First-principles data

- amorphous Ga-Zn oxide (Ga:Zn = 1:1), Ga atom (bonded to 4 O; 3.16 Å from the defect) at an O vacancy holding one H (charge +1; as H on metal; the missing O was bonded to 2 Ga and 1 Zn; nearest metals Ga at 1.5 Å, Ga at 2.1 Å, Zn at 2.3 Å, Ga at 3.3 Å and Ga at 3.4 Å): r²SCAN (remark: not checked against measurements; a learned potential made the glass; without the cell's charged background, about 0.2 eV higher per unit of positive charge; with the core hole its sign may differ) ΔE_B(Ga 1s, initial state) with respect to the pristine-film Ga average 0.00 eV, defect-induced initial-state shift in the Ga 1s binding energy of the same atom 0.01 eV
- InGaZnO4 (amorphous, quench rate = 3 K/ps), Ga atom (bonded to 4 O; 3.96 Å from the defect) at interstitial H (charge +1; as a hydroxyl; nearest metals Ga at 2.4 Å, Zn at 2.5 Å, In at 2.6 Å, In at 3.1 Å and Zn at 3.1 Å): r²SCAN (remark: not checked against measurements; a learned potential made the glass; without the cell's charged background, about 0.2 eV higher per unit of positive charge; with the core hole its sign may differ) ΔE_B(Ga 1s, initial state) with respect to the pristine-film Ga average 0.27 eV, defect-induced initial-state shift in the Ga 1s binding energy of the same atom 0.06 eV